Compound	Space group	Case	Theory	Remark	Result
GaN	-	defect pair of a Mg-on-Ga substitution and a Li interstitial, charge 0, atom: Li with 3 N at 1.94 to 2.00 Å, 1 Mg at 2.30 Å and 5 Ga at 2.32 to 2.46 Å, part of the defect	PBEsol ΔSCF on r2SCAN geometries	such values missed their lab check, which had only other elements	core-level Li 1s binding-energy shift (relative to Li on Ga's site at charge -2) 3.30 eV
fluorinated α-Al₂O₃(0001), θ(F) = 15.3 nm⁻²	-	ligand transfer F* + SiFCl3 → Cl* + SiF2Cl2, which hands Cl to a top Al atom (originally bonded to 3 O and 3 F), cell area 1.37 nm²	ωB97M-V//r2SCAN+rVV10	not checked against measurements; a surface atom is also pulled from its site; the product has a lower form	reaction energy (from the separated reactants to the separated products) 2.65 eV; desorption energy of the gaseous product 0.92 eV
nitrogen on the oxygen site near the Al₂O₃/GaN(0001) interface	-	1.1 Å from interface 1 into the amorphous Al₂O₃ layer, Ga-polar GaN(0001) in contact with a-Al₂O₃, site with 2 Al, 1 Ga nearest neighbours	TASK	one site in one model; one charge is only metastable; the glass itself may hold the carrier; includes a wider rearrangement of the stack; not converged with the cell's size; the same calculation in HSE06 missed its lab check	transition level above valence band of GaN (+4/+3) -0.73 eV
monoclinic As₂Se₃	#14	Pd-on-As substitution, 4e Wyckoff site, 3 Se neighbours, mean distance 2.42 Å	r2SCAN+rVV10 with HSE06 band edges	such peaks were too low in GaN	emission peak if radiative (hole capture at charge -1) 0.68 eV
amorphous multicomponent oxide with In, Ga and Zn cations in a mole ratio of 1:1:4	-	Zn atom (bonded to 5 O; 3.98 Å from the defect) at an O vacancy (charge +2; the missing O was bonded to 2 In and 2 Zn; nearest metals Zn at 2.2 Å, Zn at 2.2 Å, Ga at 2.7 Å, In at 2.8 Å and In at 2.9 Å)	HSE06 on r2SCAN geometries	such values missed their lab check; a learned potential made the glass	quadrupole coupling C_Q of ⁶⁷Zn 32.8 MHz
H₃PO₄-assisted Si(NHSiH₃)₂F-NHSiH₃ + H2O reaction (aqueous Si–N cleavage, silicon nitride cluster model)	-	3 extra explicit H2O, [etchant] = 1 M, associative pathway	LC-ωPBE-D3(BJ)/SMD//B3LYP-D4	this method missed its lab check; the change with temperature is unreliable; ωB97M-V's Si-N barriers are far below those from measured etch rates	log10 of the Eyring rate per bond in s⁻¹ (80 °C, 1 mol/L of etchant) 2.5
amorphous gallium zinc oxide with an atomic Ga:Zn ratio of 5:1	-	Ga atom (bonded to 4 O; 2.58 Å from the defect) at an O vacancy holding one H (charge +1; as H on metal; the missing O was bonded to 3 Ga; nearest metals Ga at 1.7 Å, Ga at 1.8 Å, Ga at 2.6 Å, Ga at 3.3 Å and Ga at 3.4 Å)	HSE06 on r2SCAN geometries	such values missed their lab check; a learned potential made the glass; includes a lasting rearrangement of the glass	quadrupole coupling C_Q of ⁷¹Ga 19.8 MHz
CoSi₂	#225	(111) cleavage with Ta replacing Co atoms at the fracture plane, C1 fluorite type, Ta density 2.05 nm⁻² (1/4 planar primitive cells), cell kept neutral, split between atomic planes 1.53 Å apart, Si as the outermost layer on each side	RPBE on rescaled r2SCAN geometries	not checked against measurements	change in the relaxed work of separation per Ta atom (its segregation energy from the crystal to the new surface, negative if it embrittles) -0.92 eV; relative change in the relaxed work of separation (from the pure crystal's) -11.2 %; relaxed work of separation (both faces together) 2.33 J/m²
α-quartz SiO₂	-	defect pair of a P-on-Si substitution and a H interstitial, spin-polarized, total moment 0 μB at charge state +2 and 1 μB at charge state +1	HISS + one-dimensional multiphonon theory with HSE06 coupling	it has rearranged away from the named sites; one charge is never the lowest (negative U); the pair isn't bound at some charges; one vibration describes it poorly; from an extrapolated curve; other routes probably dominate; near or past the s-wave limit, so it only shows fast capture; such values missed their lab check badly, and real capture can be far faster	direct multiphonon capture cross-section at 300 K (electron capture at charge +2) 5.9e-12 cm²
non-crystalline GeSe₂	-	reaction Se-Se + H2S → Se-SH + H-Se of one molecule with one Se-Se bond, at one 2.34 Å bond picked for a low transition state and for a low product, with the attacked Se bonded to 1 Se and 1 Ge, and the leaving Se to 1 Se and 1 Ge at an angle of 101° to the bond	r2SCAN+rVV10	this method missed its lab check on reaction energies; a learned potential made the glass; counted from a lower form of the glass	reaction energy (from the free gas and the empty glass, negative if favourable) -0.08 eV
SiHBr* → SiBr* + H* on Si-terminated ZrSi₂(021) (c < a < b)	-	-	optB88-vdW//rev-vdW-DF2	not checked against measurements	reaction energy (each species adsorbed separately) -0.54 eV
GaEt3 adsorbed on Si(110), with one H on each top Si atom	-	molecular adsorption, coverage 0.80 nm⁻²	HSE06-D3//r2SCAN+rVV10	not checked against measurements	adsorption energy (negative if bound) -0.71 eV